When the V_Hf–F complex in cubic hafnium carbide HfC (space group Fm-3m) (F coordinated by 5 Hf and 1 C, host C displaced from the lattice sites) is calculated with DFT (r2SCAN), the shortest F-Hf interatomic distance is 2.31 angstrom, the shortest F-C interatomic distance is 2.76 angstrom, the off-centre distance of fluorine from the closest ideal carbon site (vacated) is 0.13 angstrom and the shortest F–V_Hf distance is 2.4 angstrom.